Simulation summary

La3GeS2(001) (Immm, No. 71) (t_film = 12.5 Å) was studied in r²SCAN+rVV10, where its work function equals 2.1 eV.
Within r2SCAN meta-GGA, the (100) surface of SrLa5Au6 (Cmmm) (7.9 Å film) is found to have a work function of 2.8 eV.
Nb5Se4 (I4/m) was studied in HSE06 hybrid DFT (remark: doubtful: the average over energy may be far from the value at the Fermi level itself, and can even change the other way), where its density of states within about 0.4 eV of the Fermi level equals 0.407 states/eV per atom.
Within HSE06 hybrid DFT, the (11-20) surface of Y2Cu2GeSn (P3m1) (4.4 Å film) is found to have a theoretical band gap of 0.3 eV.
KAs4O6Br (P6/mmm, No. 191) was studied in HSE06 hybrid DFT, where its theoretical widest gap near the Fermi level equals 4.216 eV and its theoretical gap between filled and empty levels equals 4.216 eV.
Within PBEsol+DMFT, a substitutional Al impurity at the B site in nickel monoboride (NiB) (C2/c, No. 15) (1-in-16 replacement) is found to have a largest lasting moment of a d shell in the paramagnet of 0.068 μB and a largest instantaneous moment of a d shell of 1.062 μB.
Within r²SCAN+rVV10, a neutral P-on-S antisite (site 5 of 6) in NaYP2S6 (P-1) (40-atom cell, from the pure elements) (remark: doubtful: it includes the strain energy of another functional's geometry) is found to have a formation energy of 2.4 eV.
ordered CuMg0.5Zn0.5P2O7 (C2, No. 5) was studied in r2SCAN meta-GGA, where its volume equals 11 Å³ per atom.
ordered Cd0.2Hg0.8Se0.4Te0.6(11-20) (R3m, No. 160) (t_film = 9.0 Å) was studied in TASK (remark: doubtful: the cells may differ in a second way, such as a distortion that only some of them made, so their differences needn't come from the stated change), where its ionization energy equals 5.3 eV.
Within SevenNet-0+D3(BJ) (machine-learned potential), CsC2N5(001) (C2/c, No. 15) (t_film = 6.0 Å) is found to have a surface energy of 0.1 J/m².
Zr3Ti3SiAs2 (P-62m) was studied in MACE-MPA-0 (machine-learned potential), where its volume equals 18 Å³ per atom.
A neutral Br vacancy (next to 4 Na) in ordered Rb0.4Na0.6Br (C2/m, No. 12) (30 atoms/cell) was studied in DFT (PBEsol), where its net spin moment of the cell equals 1 μB and its largest spin moment on one atom equals 0.054 μB.
A neutral Zn-on-W antisite in WRu2Zn (Fm-3m) (32-atom cell, from the pure elements) was studied in MACE-MPA-0 (machine-learned potential), where its formation energy equals 0.0 eV.
A neutral Ru vacancy in ScRuNiSi2 (I-4m2) (25-atom cell, from the pure elements) was studied in HSE06 hybrid DFT (remark: doubtful: it includes the strain energy of another functional's geometry), where its formation energy equals 2.1 eV.
Within mBJ, a substitutional Cr impurity at the Ga site in alpha-silver gallate (R-3m, No. 166) (14.3% Cr substitution) is found to have a net spin moment of the cell of 3 μB and a largest spin moment on one atom of 2.764 μB.
Within PET-MAD-S 1.6 (machine-learned potential), a neutral Cu-on-In antisite defect in NbCuIn2 (P4/mmm, No. 123) (32-atom supercell, referenced to the pure elements) is found to have a formation energy of 0.5 eV.
Within DFT-LDA, HgSnS(11-20) (P3m1, No. 156) (t_film = 3.9 Å) (remark: doubtful: it includes the strain energy of another functional's geometry) is found to have a surface energy of 0.3 J/m².
HfVGa (I4/mmm, No. 139) was studied in r2SCAN meta-GGA, where its density of states within about 0.4 eV of the Fermi level equals 0.833 states/eV per atom.
Within MGGAC, Cu2SnCl6 (R-3, No. 148) (remark: doubtful) is found to have a hole mass (harmonic mean over directions) of 5.884 m_e.
Within HISS, Zr3NbC2N2(11-20) (P-6m2, No. 187) (t_film = 7.9 Å) is found to have a theoretical band gap of 0.0 eV.
Within HSE03, InAl2Sb3(010) (Imm2, No. 44) (t_film = 20.0 Å) is found to have an electron affinity of 4.0 eV.
Ga3AlP2As2 (P-4m2) was studied in mBEEF, where its theoretical widest gap near the Fermi level equals 1.686 eV and its theoretical gap between filled and empty levels equals 1.686 eV.
A substitutional Cd impurity at the Cu site in stannite-type Cu2HgGeS4 (1-in-8 replacement) was studied in N12 (remark: doubtful: it includes the strain energy of another functional's geometry), where its substitution energy equals 0.5 eV.
Within DFT (PBEsol), Y5Bi4S (I4/m, No. 87) is found to have an elastic constant C33 of 154.7 GPa, an elastic constant C44 of 22.67 GPa, a Poisson's ratio (Hill average) of 0.260, a longitudinal speed of sound in a polycrystal of 3.842 km/s, a transverse speed of sound in a polycrystal of 2.188 km/s and an elastic Debye temperature of 237.4 K.